Simulation summary

| Formula | System | Method | Remark | Thermodynamic threshold energy at 0 K [eV] |
|---|---|---|---|---|
| the gas-phase ion-pair formation e⁻ + BBr3(SMe2) → BBr2(SMe2)⁺ + Br⁻ + e⁻ | - | B2GP-PLYP-D3(BJ)//ωB97X-D3(BJ) | not checked against measurements | 6.28 |
| gas-phase ion-pair formation e⁻ + As(tBu) → As⁻ + tBu⁺ + e⁻ | - | r2SCAN-D4//ωB97X-D3(BJ) | not checked against measurements | 7.87 |
| gas-phase EI fragmentation AsH2(NH2) + e⁻ → [AsH(NH2)]⁺ + H + 2e⁻ | - | r2SCAN-D4//ωB97X-D3(BJ) | not checked against measurements | 10.30 |
| gas-phase dissociative electron attachment e⁻ + Mo(CO)2(CNMe) → Mo(CO)2 + CNMe⁻ (as loosely held pieces) | CNMe: methyl isocyanide | PBE0-D3(BJ)//ωB97X-D3(BJ) | not checked against measurements; a ground state's spin is unsure | 2.94 |
| gas-phase electron-impact dissociative ionization BBr3(CO) + e⁻ → Br⁺ + BBr2(CO) + 2e⁻ | - | ωB97M-V//ωB97X-D3(BJ) | not checked against measurements | 14.37 |
| gas-phase fragmentation of GeCl3(OSiH3) into separated SiH3O⁺ (isomerized) and GeCl3⁻ ions by inelastic electron scattering | - | B2GP-PLYP-D3(BJ)//ωB97X-D3(BJ) | not checked against measurements | 6.74 |
| the gas-phase dissociative electron attachment e⁻ + In(dmae) → In⁻ + dmae | dmae: 2-dimethylaminoethoxo | B2GP-PLYP-D3(BJ)//ωB97X-D3(BJ) | not checked against measurements; an atom's spin-orbit lowering may be too small | 3.79 |
| gas-phase electron-impact dissociative ionization InF(NH2)2 + e⁻ → F⁺ + In(NH2)2 + 2e⁻ | - | ωB97M-V//ωB97X-D3(BJ) | not checked against measurements | 22.35 |
| ion-pair production in the gas phase (e + RuHF → RuF⁺ + H⁻ + e) | - | r2SCAN-D4//ωB97X-D3(BJ) | not checked against measurements; a ground state's spin is unsure | 10.34 |
| dissociative attachment process e + SnCl2(C2H4) → Cl + SnCl(C2H4)⁻ in the gas phase | - | ωB97M-V//ωB97X-D3(BJ) | not checked against measurements | 2.12 |
| gas-phase dissociative ionization e⁻ + MoO2MeCl → Mo(O)MeCl + O⁺ + 2 e⁻ | - | CCSD(T)//ωB97X-D3(BJ) | not checked against measurements; a large triples correction | 20.03 |
| gas-phase dissociative attachment (e + WCl5(C2H4) → C2H4 + WCl5⁻) | - | B2GP-PLYP-D3(BJ)//ωB97X-D3(BJ) | not checked against measurements | -2.87 |
| gas-phase EI fragmentation Ir(NH3) + e⁻ → [NH3]⁺ + Ir + 2e⁻ | - | ωB97M-V//ωB97X-D3(BJ) | not checked against measurements | 11.11 |
| gas-phase dissociative electron attachment e⁻ + Cu(NMe2)2 → Cu(NMe2)⁻ + NMe2 | - | B2GP-PLYP-D3(BJ)//ωB97X-D3(BJ) | not checked against measurements | 1.08 |
| gas-phase dissociative electron attachment e⁻ + InMe(nPr) → InMe⁻ + nPr | - | B2GP-PLYP-D3(BJ)//ωB97X-D3(BJ) | not checked against measurements | 0.75 |
| VO(g) + e⁻ → V(g) + O⁻(g) | - | B2GP-PLYP-D3(BJ)//ωB97X-D3(BJ) | not checked against measurements; a ground state's spin is unsure | 5.06 |
| the gas-phase ion-pair formation e⁻ + ZnMe(nPr) → ZnMe⁻ + nPr⁺ (rearranged) + e⁻ | - | PBE0-D3(BJ)//ωB97X-D3(BJ) | not checked against measurements | 9.23 |
| gas-phase electron-impact dissociative ionization MnI(CO)2 + e⁻ → I⁺ + Mn(CO)2 + 2e⁻ | - | r2SCAN-D4//ωB97X-D3(BJ) | not checked against measurements; includes a large, rough spin-orbit shift | 12.97 |
| the gas-phase ion-pair formation e⁻ + SeOBr → SeO⁺ + Br⁻ + e⁻ | - | ωB97M-V//ωB97X-D3(BJ) | not checked against measurements | 8.46 |
| the gas-phase dissociative electron attachment e⁻ + HfFCl2 → HfCl2⁻ + F | - | B2GP-PLYP-D3(BJ)//ωB97X-D3(BJ) | not checked against measurements | 5.45 |
| gas-phase dissociative electron attachment e⁻ + BMe(NH2) → BMe + NH2⁻ | - | PBE0-D3(BJ)//ωB97X-D3(BJ) | not checked against measurements | 4.28 |
| the gas-phase dissociative ionization e⁻ + MnOBr2 → MnBr2⁺ + O + 2 e⁻ | - | r2SCAN-D4//ωB97X-D3(BJ) | not checked against measurements | 13.37 |
| ion-pair production in the gas phase (e + SiHBrI → SiBrI⁺ + H⁻ + e) | - | ωB97M-V//ωB97X-D3(BJ) | not checked against measurements | 10.18 |
| the gas-phase dissociative ionization e⁻ + PbF4 → PbF3⁺ + F + 2 e⁻ | - | r2SCAN-D4//ωB97X-D3(BJ) | not checked against measurements | 13.91 |
| the gas-phase dissociative ionization e⁻ + IrOF2 → IrF2⁺ + O + 2 e⁻ | - | r2SCAN-D4//ωB97X-D3(BJ) | not checked against measurements | 14.96 |
| gas-phase ion-pair formation e⁻ + BF3(NHMe2) → BF3⁻ + HNMe2⁺ + e⁻ | - | r2SCAN-D4//ωB97X-D3(BJ) | not checked against measurements | 9.54 |
| ionizing electron–InH(OH) collision producing InH + OH⁺ + 2e in the gas phase | - | ωB97M-V//ωB97X-D3(BJ) | not checked against measurements | 15.39 |
| dissociative electron ionisation of an isolated Mg(NCO)2 molecule into Mg(NCO)⁺, neutral NCO and 2 outgoing electrons | - | r2SCAN-D4//ωB97X-D3(BJ) | not checked against measurements | 12.40 |
| gas-phase dissociative electron attachment e⁻ + SnH3(iPr) → SnH3⁻ + iPr | - | r2SCAN-D4//ωB97X-D3(BJ) | not checked against measurements | 0.42 |
| gas-phase dissociative electron attachment e⁻ + WOF4(NHMe2) → WOF3(NHMe2) + F⁻ | - | B2GP-PLYP-D3(BJ)//ωB97X-D3(BJ) | not checked against measurements | 1.67 |
| gas-phase dissociative ionization e⁻ + FeCp(SiH3)(CO) → Fe(SiH3)(CO)⁺ + Cp + 2 e⁻ | - | ωB97M-V//ωB97X-D3(BJ) | not checked against measurements; a ground state's spin is unsure; spin-contaminated | 10.70 |
| the gas-phase dissociative ionization e⁻ + Ru(Me-amd)(CO)2 → Ru(CO)2 + Me-amd⁺ (rearranged) + 2 e⁻ | Me-amd: N,N'-dimethylacetamidinato | PBE0-D3(BJ)//ωB97X-D3(BJ) | not checked against measurements | 12.15 |